trigonal Zr<sub>2</sub>Sn<sub>3</sub>S<sub>7</sub>Se<sub>3</sub> [P3m1, trigonal] | MACE-MPA-0+D3(BJ) (machine-learned potential) | bulk elastic modulus 38 GPa